Calculated properties

With RPBE on r2SCAN+rVV10 geometries, we obtain for an MFM capacitor at V = 0 (film: Pca21 HfO2 (001), both electrodes: Mo (110)) (8 cation planes thick, bcc Mo strained to fit the film, abrupt single-domain model, polarization counted from cubic fluorite, with 1/2 O removed for each outermost cation at its top interface, polarized away from the top interface) (remark: not checked against measurements; includes any change in the interface's reconstruction) an energy relative to the stoichiometric interface (O2 reference at 0 K, uncorrected) of 3.70 eV per O removed.

Calculations on a shorted metal-ferroelectric-metal structure of Pca2_1 Hf0.5Zr0.5O2(001) with Ta-terminated TaN(111) as top and bottom electrodes (8-cation-plane film, ordered alloy, TaN (rock salt) strained in-plane to the film, abrupt interfaces, single domain, P referenced to cubic fluorite, top interface short of 1/2 O per outermost cation, P pointing toward the top interface) with RPBE on r2SCAN+rVV10 geometries (remark: not checked against measurements; an electrode reconstructed; an electrode reconstructed in the reference capacitor; includes any change in the interface's reconstruction) yield an energy relative to the stoichiometric interface (O2 reference at 0 K, uncorrected) of 4.74 eV per O removed.